compound; space group; case; theory; remark; calculated VBM–CBM gap [eV]; measured
Zr2PtSi2; P4/mbm; (100) surface, 12.7 Å film; HISS+SOC; -; 0.00; -
Ti5Ru4Rh; P4/mmm; (101) surface, 12.0 Å film; DFT-HSE06; -; 0.00; -
IrBaSbO6; P312; (11-20) surface plane, t_film = 8.0 Å; BLYP; doubtful: the gap is so narrow that the bands may be crossed or inverted; 0.09; -
ZrTiSi4; P-1; -; OFR2; -; 0.00; -
Mg2YAg; -; (110) film, about 7 Å thick, with Cd for the outermost Mg; DFT-HSE06; -; 0.00; -
Cd2HgZn2Se5; R3m; (11-20) surface, 6.3 Å film; DFT-r2SCAN; -; 1.74; -
GaInP2; Cm; -; DFT-HSE06; -; 1.83; GaInP2 (phase not stated): band gap 1.83 eV (p-type)
Sn2GeSi4C3; Cm; -; DFT-HSE06; -; 0.00; -
Al2AsSb; P3m1; -; HSE12; -; 1.38; -
ZrPdGe; Pnma; -; MS-B86bl; -; 0.00; -
ScKSe2; R3m; (11-20) surface plane, t_film = 17.7 Å; HSE12s; -; 2.52; -
AgCuNa4Cs2O4; Cmmm; -; DFT-HSE06; -; 3.18; -
Ga6Sr; P4/nbm; (101) surface plane, t_film = 11.9 Å; DFT-r2SCAN; -; 0.00; -
CdKRbO2; I4mm; -; DFT (LDA); -; 1.52; -
Mo2SeTe3; C2/m; -; HSE12; -; 1.26; -
Ir8Rh; -; (100) film, about 8 Å thick ({110} on the underlying cubic axes), with Ni for the outermost Ir; DFT-r2SCAN; -; 0.00; -
Pd3Ta2; I4/mmm; (110) surface plane, t_film = 6.0 Å; DFT-HSE06; -; 0.00; -
Ra2GeO4; I4/mmm; (100) surface plane, t_film = 10.1 Å; HISS; -; 2.83; -
Ta2Hf2C3; C2/m; (001) surface plane, t_film = 5.3 Å; rev-vdW-DF2; -; 0.00; -
BaLa3; P4/mmm; (110) surface, 5.2 Å film; DFT-HSE06; -; 0.00; -
NiAu6Cu5; Immm; (001) surface, 11.9 Å film; DFT-PBEsol; -; 0.00; -
Co3Pt2Ni4; C2/m; -; DFT-r2SCAN; -; 0.00; -
Mn2WTa3; P4/mmm; -; DFT-HSE06; -; 0.00; -
CuClI; P-1; -; HISS; -; 0.00; -